Simulation summary

| Crystal | Space group | System | Method | Remark | Result |
|---|---|---|---|---|---|
| HfTiSi4 | F222 | neutral Ti-on-Hf antisite, 36-atom cell, from the pure elements | PBEsol | - | defect formation energy -0.23 eV |
| barium strontium chromium oxide (BaSrCrO$_{4}$) | P2$_{1}$/m, no. 11 | (110)-oriented surface, 8.0 Å thick film | HSE06 | - | mean distance to the nearest neighbour 1.961 Å; distance between the film's outermost nuclei 7.695 Å; shortest distance between two atoms 1.744 Å |
| intermetallic Ca$_{3}$RhSn$_{3}$ (001) | C2/m, no. 12 | 14.2 Å thick film | rVV10 | doubtful: it includes the strain energy of another functional's geometry | surface energy 0.79 J/m² |
| scandium aluminum nitride (Sc$_{4}$AlN$_{3}$) | P6$_{3}$/mmc, no. 194 | - | PBEsol | - | elastic constant C33 284.2 GPa; elastic constant C44 98.75 GPa; Poisson's ratio (Hill average) 0.202 |
| La2AlSi | Pmc21 | (010) surface, 12.1 Å film | LDA | doubtful: it includes the strain energy of another functional's geometry | surface energy 1.22 J/m² |
| intermetallic Ca$_{5}$Ga$_{3}$ | Fmmm, no. 69 | sodium-on-calcium substitution (NaCa) (4-fold site), on 1 of 20 sublattice sites | r²SCAN+SOC | - | density of states within about 0.4 eV of the Fermi level 0.729 states/eV per atom |
| intermetallic Pt$_{7}$Ag | Fm$\bar{3}$m, no. 225 | neutral vacant platinum site (VPt) (next to 2 Ag and 10 Pt), Ag-rich limit, 32-atom supercell | PBEsol | - | defect formation energy 1.35 eV |
| strontium tin oxide (Sr$_{2}$SnO$_{4}$) | P4$_{2}$/ncm, no. 138 | phosphorus-on-tin substitution (PSn), on 1 of 4 sublattice sites | r²SCAN+rVV10 | doubtful | net spin moment of the cell 0.375 μB; largest spin moment on one atom 0.076 μB |
| hP16-WB3 | P63/mmc | neutral W vacancy (site 2 of 2), 48-atom cell | LAK | - | density of states within about 0.4 eV of the Fermi level 0.128 states/eV per atom |
| zircon-type GdVO$_{4}$ | - | strontium-on-gadolinium substitution (Sr$_{\mathrm{Gd}}$), on 1 of 6 sublattice sites | PBEsol | - | substitution energy 4.24 eV |
| full-Heusler FeCo$_{2}$Ga | - | ruthenium-on-iron substitution (RuFe), on 1 of 8 sublattice sites | PBEsol+DMFT | - | largest lasting moment of a d shell in the paramagnet 2.609 μB; largest instantaneous moment of a d shell 2.808 μB |
| intermetallic MoPt$_{3}$Pd$_{3}$ | P6$_{3}$/m, no. 176 | - | r2SCAN | - | lattice constant a 7.348 Å; lattice constant c 4.504 Å; density 15.78 g/cm³; mean distance to the nearest neighbour 2.736 Å; shortest distance between two atoms 2.735 Å |
| cesium strontium tin selenide (Cs$_{2}$SrSn$_{2}$Se$_{4}$) | C2/m, no. 12 | (010)-oriented surface, 8.5 Å thick film | r2SCAN | doubtful: the cells may differ in a second way, such as a distortion that only some of them made, so their differences needn't come from the stated change | surface energy 0.29 J/m² |
| Pt$_{6}$Ge$_{3}$Si | C2/m, no. 12 | neutral germanium on the platinum site (GePt) (next to 3 Ge, 5 Pt and 2 Si), supercell size: 30 atoms | optB88-vdW | - | density of states within about 0.4 eV of the Fermi level 0.348 states/eV per atom |
| intermetallic TiMoPd | P4/nmm, no. 129 | - | PBEsol | - | volume 15.1 Å³ per atom |
| MgCd$_{4}$SeTe$_{4}$ (010) | Cm, no. 8 | 4.5 Å thick film | HSE06 | - | calculated smallest direct gap 2.898 eV |
| CuGaSiSe$_{4}$ | I$\bar{4}$, no. 82 | neutral vacant silicon site (VSi), 35-atom simulation cell, with respect to the elemental phases | r²SCAN+D3(BJ)-ATM | - | defect formation energy 2.79 eV |
| indium gallium aluminum nitride (In$_{3}$GaAl$_{2}$N$_{6}$) | C2, no. 5 | - | r2SCAN | - | hole mass (harmonic mean over directions) 0.403 m_e |
| intermetallic CaAgCu$_{3}$Ni | Cm, no. 8 | - | PBEsol | - | volume 14.3 Å³ per atom |
| Ba2SrB2O6 | R-3m | - | v2-sregTM | - | calculated widest gap near the Fermi level 3.498 eV; calculated gap between filled and empty levels 3.498 eV |
| SrMg4Pd2 | P42/mnm | - | r²SCAN+SOC | - | density of states within about 0.4 eV of the Fermi level 0.404 states/eV per atom |
| intermetallic ZrGa$_{2}$Al$_{3}$ | - | (001)-cut slab, approximately 12 Å thick, indexed in the unit cell of the ordered structure | LDA | - | calculated band gap 0.00 eV |
| intermetallic SrRhGa$_{3}$ (100) | I4mm, no. 107 | 6.5 Å thick film | r²SCAN+SOC | - | work function 3.62 eV |
| ruthenium aluminum germanide (Ru$_{4}$AlGe$_{5}$) | Amm2, no. 38 | - | PBEsol | - | volume 14.1 Å³ per atom |